{"formula": "MgYAl4", "sg": "Immm", "xc": "r2SCAN+rVV10", "energy of formation [eV per atom]": -0.3}